Relaxed structures from a DFT study of As on Si's site next to S on Si's site in Si (Fd-3m)

They can include metastable forms, forms that only their symmetry keeps from distorting, and reference structures, such as a clean host or a free molecule. Many lattices were held, and may come from another functional. Learned potentials proposed many of the starting structures, and made any amorphous part.

A supercell with the defect (1 As, 1 S and 214 Si atoms, net moment 1 μB), relaxed in r2SCAN:
216
Lattice="16.3327 0 0 0 0 16.3327 0 -16.3327 0" pbc="T T T"
Si 6.125 -15.653 0.685
Si 0.62 -15.602 0.734
Si 11.545 -15.64 0.695
Si 3.389 -12.942 0.683
Si 8.835 -12.924 0.684
Si 14.275 -12.907 0.696
Si 0.679 -10.205 0.681
Si 6.119 -10.208 0.678
Si 11.561 -10.196 0.681
Si 3.404 -7.483 0.673
Si 8.849 -7.477 0.676
Si 14.29 -7.48 0.678
Si 6.123 -4.761 0.676
Si 0.666 -4.731 0.652
Si 11.581 -4.748 0.675
Si 3.387 -2.017 0.668
Si 8.843 -2.041 0.682
Si 14.244 -1.98 0.725
Si 4.759 -14.293 2.042
Si 2.036 -11.568 2.044
Si 7.477 -11.564 2.045
Si 4.76 -8.843 2.04
Si 10.203 -8.836 2.042
Si 15.651 -8.84 2.039
Si 2.042 -6.099 2.015
Si 7.485 -6.117 2.038
Si 12.931 -6.115 2.037
Si 4.75 -3.395 2.026
Si 10.209 -3.396 2.04
Si 15.644 -3.365 2.024
Si 2.01 -0.665 2.03
Si 7.483 -0.68 2.044
Si 10.19 -14.281 2.053
Si 15.623 -14.247 2.086
Si 12.917 -11.55 2.053
Si 12.89 -0.654 2.082
Si 3.39 -15.651 3.396
Si 8.835 -15.651 3.411
Si 14.275 -15.639 3.426
Si 0.674 -12.909 3.425
Si 6.118 -12.929 3.405
Si 11.56 -12.925 3.409
Si 3.402 -10.208 3.4
Si 8.844 -10.204 3.403
Si 14.288 -10.195 3.408
Si 0.683 -7.472 3.389
Si 6.126 -7.484 3.397
Si 11.567 -7.477 3.401
Si 3.4 -4.757 3.394
Si 8.848 -4.76 3.399
Si 14.293 -4.748 3.388
Si 0.677 -2.036 3.404
Si 6.118 -2.043 3.398
Si 11.548 -2.037 3.422
Si 2.037 -14.289 4.766
Si 7.478 -14.288 4.769
Si 12.917 -14.281 4.782
Si 4.76 -11.567 4.765
Si 10.202 -11.564 4.768
Si 15.645 -11.556 4.776
Si 2.042 -8.842 4.756
Si 7.484 -8.843 4.763
Si 12.926 -8.836 4.766
Si 4.765 -6.121 4.753
Si 10.207 -6.118 4.762
Si 15.653 -6.114 4.753
Si 2.042 -3.398 4.76
Si 7.487 -3.397 4.757
Si 12.929 -3.396 4.761
Si 4.758 -0.678 4.757
Si 10.195 -0.675 4.775
Si 15.647 -0.676 4.767
Si 0.678 -15.652 6.128
Si 6.119 -15.656 6.125
Si 11.56 -15.653 6.135
Si 3.402 -12.933 6.127
Si 8.843 -12.931 6.129
Si 14.287 -12.924 6.136
Si 0.683 -10.21 6.126
Si 6.125 -10.209 6.124
Si 11.568 -10.205 6.127
Si 3.408 -7.488 6.114
Si 8.849 -7.485 6.122
Si 14.294 -7.478 6.121
Si 0.682 -4.762 6.12
Si 6.131 -4.766 6.113
Si 11.571 -4.762 6.121
Si 3.404 -2.042 6.12
Si 8.847 -2.046 6.125
Si 14.289 -2.041 6.127
Si 4.761 -14.293 7.488
Si 10.203 -14.29 7.494
Si 15.649 -14.291 7.489
Si 2.041 -11.579 7.493
Si 7.484 -11.57 7.488
Si 12.926 -11.566 7.494
Si 15.651 -8.855 7.475
Si 4.765 -8.85 7.483
Si 10.208 -8.845 7.485
Si 2.047 -6.131 7.471
Si 7.49 -6.124 7.482
Si 12.932 -6.119 7.484
Si 4.773 -3.405 7.47
Si 10.214 -3.399 7.483
Si 15.653 -3.402 7.481
Si 2.043 -0.681 7.482
Si 7.496 -0.68 7.476
Si 12.928 -0.681 7.488
Si 3.404 -15.661 8.85
Si 14.286 -15.653 8.846
Si 6.125 -12.937 8.85
Si 3.407 -10.219 8.847
Si 8.849 -10.21 8.847
Si 0.691 -7.509 8.823
Si 6.13 -7.49 8.843
Si 11.576 -7.488 8.844
Si 3.416 -4.774 8.827
Si 8.859 -4.769 8.841
Si 14.297 -4.764 8.846
Si 6.149 -2.053 8.824
Si 0.684 -2.046 8.841
Si 8.848 -15.659 8.853
Si 0.68 -12.949 8.863
Si 11.566 -12.933 8.854
Si 14.295 -10.212 8.853
Si 11.575 -2.047 8.852
Si 2.039 -14.323 10.236
Si 7.486 -14.295 10.213
Si 12.931 -14.294 10.214
Si 4.764 -11.582 10.212
Si 10.207 -11.571 10.212
Si 15.653 -11.58 10.216
Si 2.047 -8.857 10.202
Si 7.489 -8.851 10.207
Si 12.933 -8.847 10.211
Si 15.657 -6.16 10.168
Si 4.771 -6.128 10.202
Si 10.22 -6.125 10.205
Si 2.058 -3.414 10.182
Si 7.502 -3.407 10.198
Si 12.947 -3.4 10.22
Si 4.803 -0.683 10.171
Si 10.217 -0.682 10.212
Si 15.65 -0.684 10.196
Si 0.706 -4.824 11.501
Si 3.47 -2.07 11.503
Si 0.654 -15.692 11.604
Si 6.124 -15.661 11.571
Si 11.577 -15.656 11.581
Si 3.398 -12.944 11.577
Si 8.847 -12.935 11.572
Si 14.293 -12.945 11.583
Si 0.683 -10.213 11.57
Si 6.128 -10.219 11.568
Si 11.573 -10.212 11.569
Si 3.414 -7.499 11.56
Si 8.858 -7.49 11.563
Si 14.3 -7.485 11.566
Si 6.145 -4.774 11.557
Si 11.578 -4.76 11.57
Si 8.852 -2.044 11.567
Si 14.303 -2.019 11.583
Si 15.657 -3.485 12.808
Si 2.129 -0.719 12.842
Si 4.738 -14.323 12.936
Si 10.208 -14.292 12.935
Si 2.041 -11.573 12.933
Si 7.48 -11.581 12.933
Si 12.93 -11.572 12.935
Si 4.771 -8.857 12.927
Si 10.217 -8.845 12.928
Si 15.655 -8.849 12.928
Si 2.056 -6.139 12.917
Si 7.501 -6.132 12.924
Si 12.958 -6.101 12.928
Si 4.79 -3.414 12.915
Si 10.211 -3.401 12.927
Si 7.492 -0.683 12.929
Si 15.641 -14.308 12.965
Si 12.942 -0.669 12.962
S 1.094 -2.467 13.877
Si 3.368 -15.692 14.318
Si 8.844 -15.653 14.294
Si 0.677 -12.931 14.297
Si 6.109 -12.948 14.297
Si 11.548 -12.912 14.297
Si 3.404 -10.212 14.291
Si 8.846 -10.21 14.288
Si 14.291 -10.207 14.291
Si 0.687 -7.488 14.285
Si 6.15 -7.508 14.282
Si 11.582 -7.473 14.286
Si 3.471 -4.824 14.268
Si 8.851 -4.764 14.288
Si 14.321 -4.732 14.303
Si 6.132 -2.048 14.288
Si 11.565 -2.038 14.293
Si 14.239 -15.606 14.352
Si 12.931 -8.842 15.65
Si 4.803 -6.159 15.649
Si 10.218 -6.116 15.648
Si 15.658 -6.125 15.646
Si 2.163 -3.486 15.648
Si 2.009 -14.307 15.667
Si 7.483 -14.293 15.656
Si 12.887 -14.25 15.68
Si 4.756 -11.577 15.655
Si 10.196 -11.558 15.657
Si 15.648 -11.566 15.657
Si 7.497 -8.855 15.652
Si 2.044 -8.847 15.651
Si 7.491 -3.403 15.651
Si 12.947 -3.366 15.657
Si 4.776 -0.684 15.654
Si 10.204 -0.677 15.656
As 15.645 -0.662 15.662

A supercell with the defect (1 As, 1 S and 62 Si atoms, net moment 1 μB), relaxed in r2SCAN:
64
Lattice="10.8884 0 0 0 0 10.8885 0 -10.8885 0" pbc="T T T"
Si 0.704 -4.806 0.621
Si 3.459 -2.064 0.626
Si 0.648 -10.256 0.718
Si 6.126 -10.217 0.691
Si 3.402 -7.499 0.684
Si 8.857 -7.492 0.688
Si 6.144 -4.772 0.673
Si 8.846 -2.019 0.689
Si 10.2 -3.469 1.908
Si 4.74 -8.877 2.048
Si 2.049 -6.125 2.035
Si 7.505 -6.121 2.042
Si 4.791 -3.407 2.027
Si 2.102 -0.74 1.981
Si 10.199 -8.859 2.069
Si 7.499 -0.664 2.072
S 1.054 -2.478 3.028
Si 3.364 -10.256 3.435
Si 0.683 -7.486 3.4
Si 6.119 -7.498 3.405
Si 3.461 -4.806 3.381
Si 8.87 -4.741 3.405
Si 6.128 -2.043 3.403
Si 8.799 -10.159 3.462
Si 2.016 -8.858 4.774
Si 7.457 -8.812 4.798
Si 4.789 -6.139 4.76
Si 10.212 -6.12 4.759
Si 2.173 -3.469 4.773
Si 7.508 -3.371 4.764
Si 4.774 -0.682 4.773
As 10.219 -0.649 4.756
Si 6.107 -10.201 6.144
Si 3.396 -7.488 6.116
Si 8.832 -7.452 6.14
Si 0.674 -4.74 6.102
Si 6.126 -4.745 6.116
Si 3.392 -2.018 6.126
Si 0.622 -10.156 6.174
Si 8.818 -1.988 6.153
Si 4.747 -8.836 7.495
Si 10.175 -8.809 7.516
Si 2.039 -6.117 7.467
Si 7.474 -6.092 7.496
Si 4.756 -3.387 7.471
Si 10.206 -3.37 7.466
Si 2.012 -0.66 7.473
Si 7.459 -0.666 7.511
Si 3.395 -10.216 8.848
Si 6.121 -7.48 8.85
Si 3.41 -4.769 8.827
Si 8.855 -4.748 8.845
Si 6.126 -2.062 8.848
Si 0.68 -2.04 8.843
Si 8.826 -10.199 8.862
Si 0.682 -7.498 8.854
Si 2.038 -8.876 10.234
Si 7.476 -8.836 10.224
Si 4.762 -6.123 10.208
Si 10.212 -6.141 10.183
Si 2.057 -3.405 10.18
Si 7.501 -3.391 10.216
Si 4.79 -0.677 10.184
Si 10.197 -0.68 10.196

A supercell with the defect (1 As, 1 S and 62 Si atoms, net moment 1 μB), relaxed in HSE06:
64
Lattice="10.8884 0 0 0 0 10.8885 0 -10.8885 0" pbc="T T T"
Si 0.705 -4.808 0.62
Si 3.459 -2.065 0.626
Si 0.648 -10.257 0.719
Si 6.126 -10.218 0.691
Si 3.403 -7.5 0.683
Si 8.858 -7.492 0.688
Si 6.144 -4.772 0.673
Si 8.847 -2.017 0.689
Si 10.203 -3.471 1.906
Si 4.74 -8.877 2.048
Si 2.049 -6.127 2.035
Si 7.506 -6.12 2.043
Si 4.791 -3.407 2.027
Si 2.102 -0.744 1.981
Si 10.199 -8.86 2.069
Si 7.499 -0.664 2.072
S 1.057 -2.483 3.025
Si 3.364 -10.257 3.436
Si 0.683 -7.487 3.401
Si 6.119 -7.498 3.404
Si 3.462 -4.808 3.38
Si 8.87 -4.741 3.406
Si 6.128 -2.043 3.403
Si 8.799 -10.159 3.464
Si 2.015 -8.858 4.774
Si 7.456 -8.811 4.799
Si 4.789 -6.14 4.76
Si 10.212 -6.12 4.759
Si 2.174 -3.471 4.77
Si 7.509 -3.369 4.764
Si 4.775 -0.682 4.773
As 10.22 -0.648 4.755
Si 6.106 -10.201 6.145
Si 3.395 -7.488 6.116
Si 8.831 -7.451 6.14
Si 0.674 -4.74 6.102
Si 6.126 -4.744 6.115
Si 3.392 -2.016 6.125
Si 0.62 -10.156 6.174
Si 8.817 -1.983 6.153
Si 4.746 -8.835 7.495
Si 10.174 -8.808 7.517
Si 2.039 -6.116 7.466
Si 7.474 -6.091 7.496
Si 4.756 -3.387 7.469
Si 10.205 -3.368 7.465
Si 2.011 -0.661 7.473
Si 7.458 -0.665 7.513
Si 3.394 -10.217 8.848
Si 3.41 -4.769 8.827
Si 8.856 -4.747 8.845
Si 6.125 -2.062 8.849
Si 0.679 -2.041 8.843
Si 8.825 -10.199 8.863
Si 0.682 -7.498 8.855
Si 6.12 -7.48 8.85
Si 2.038 -8.877 10.234
Si 7.476 -8.835 10.224
Si 4.762 -6.122 10.208
Si 10.212 -6.141 10.183
Si 2.057 -3.404 10.18
Si 7.502 -3.391 10.217
Si 4.789 -0.678 10.184
Si 10.197 -0.68 10.195

A supercell with the defect (1 As, 1 S and 62 Si atoms, net moment 1 μB), relaxed in PBEsol:
64
Lattice="10.8884 0 0 0 0 10.8885 0 -10.8885 0" pbc="T T T"
Si 0.711 -4.806 0.62
Si 3.46 -2.063 0.624
Si 0.642 -10.255 0.72
Si 6.125 -10.215 0.689
Si 3.402 -7.499 0.684
Si 8.86 -7.489 0.686
Si 6.143 -4.774 0.674
Si 8.848 -2.01 0.698
Si 10.199 -3.481 1.913
Si 4.737 -8.879 2.047
Si 2.048 -6.125 2.036
Si 7.505 -6.122 2.041
Si 4.791 -3.404 2.024
Si 2.102 -0.735 1.981
Si 10.195 -8.858 2.069
Si 7.496 -0.654 2.076
S 1.052 -2.488 3.031
Si 3.363 -10.256 3.441
Si 0.684 -7.49 3.4
Si 6.119 -7.503 3.404
Si 3.462 -4.806 3.374
Si 8.866 -4.749 3.413
Si 6.13 -2.044 3.402
Si 8.798 -10.155 3.466
As 10.254 -0.665 4.718
Si 2.016 -8.857 4.778
Si 7.455 -8.81 4.806
Si 4.791 -6.139 4.758
Si 10.211 -6.128 4.761
Si 2.169 -3.481 4.773
Si 7.51 -3.368 4.766
Si 4.777 -0.683 4.772
Si 6.104 -10.202 6.147
Si 3.397 -7.487 6.114
Si 8.826 -7.449 6.146
Si 0.666 -4.746 6.107
Si 6.124 -4.743 6.114
Si 3.384 -2.011 6.123
Si 8.828 -1.98 6.141
Si 0.616 -10.154 6.173
Si 4.745 -8.833 7.495
Si 10.168 -8.808 7.518
Si 2.041 -6.118 7.467
Si 7.47 -6.085 7.501
Si 4.75 -3.387 7.467
Si 10.202 -3.366 7.464
Si 2.007 -0.653 7.473
Si 7.464 -0.665 7.507
Si 3.394 -10.215 8.847
Si 3.41 -4.771 8.828
Si 8.857 -4.745 8.847
Si 6.129 -2.066 8.845
Si 0.68 -2.042 8.841
Si 8.824 -10.2 8.865
Si 0.684 -7.503 8.855
Si 6.12 -7.48 8.851
Si 2.039 -8.879 10.238
Si 7.476 -8.833 10.226
Si 4.761 -6.123 10.209
Si 10.215 -6.14 10.181
Si 2.059 -3.402 10.18
Si 7.505 -3.391 10.223
Si 4.793 -0.674 10.179
Si 10.198 -0.68 10.193

A supercell with the defect (1 As, 1 S and 62 Si atoms, net moment 1 μB), relaxed in RPBE:
64
Lattice="10.8884 0 0 0 0 10.8885 0 -10.8885 0" pbc="T T T"
Si 0.707 -4.807 0.619
Si 3.461 -2.063 0.623
Si 0.645 -10.253 0.718
Si 6.124 -10.215 0.69
Si 3.402 -7.499 0.684
Si 8.859 -7.49 0.687
Si 6.144 -4.773 0.674
Si 8.844 -2.012 0.693
Si 10.192 -3.479 1.906
Si 4.738 -8.877 2.048
Si 2.048 -6.125 2.036
Si 7.504 -6.123 2.043
Si 4.791 -3.406 2.025
Si 2.105 -0.732 1.977
Si 10.196 -8.857 2.069
Si 7.496 -0.657 2.074
S 1.058 -2.488 3.025
Si 3.364 -10.253 3.438
Si 0.684 -7.487 3.401
Si 6.119 -7.501 3.404
Si 3.463 -4.807 3.378
Si 8.865 -4.746 3.409
Si 6.129 -2.044 3.403
Si 8.797 -10.155 3.463
As 10.25 -0.668 4.724
Si 2.016 -8.856 4.777
Si 7.455 -8.811 4.804
Si 4.79 -6.14 4.76
Si 10.211 -6.123 4.76
Si 2.175 -3.48 4.78
Si 7.508 -3.37 4.766
Si 4.775 -0.682 4.772
Si 6.105 -10.202 6.146
Si 3.397 -7.487 6.115
Si 8.829 -7.449 6.144
Si 0.67 -4.744 6.107
Si 6.125 -4.744 6.114
Si 3.389 -2.012 6.127
Si 8.823 -1.984 6.147
Si 0.621 -10.153 6.175
Si 4.746 -8.834 7.495
Si 10.17 -8.808 7.518
Si 2.039 -6.119 7.468
Si 7.471 -6.087 7.499
Si 4.753 -3.388 7.469
Si 10.202 -3.368 7.465
Si 2.01 -0.656 7.475
Si 7.462 -0.666 7.509
Si 3.395 -10.215 8.848
Si 3.409 -4.77 8.827
Si 8.857 -4.746 8.847
Si 6.128 -2.065 8.847
Si 0.68 -2.041 8.842
Si 8.824 -10.2 8.864
Si 0.683 -7.501 8.855
Si 6.12 -7.48 8.851
Si 2.038 -8.878 10.236
Si 7.476 -8.834 10.226
Si 4.761 -6.123 10.209
Si 10.213 -6.141 10.182
Si 2.058 -3.403 10.18
Si 7.504 -3.391 10.221
Si 4.792 -0.675 10.181
Si 10.198 -0.68 10.195
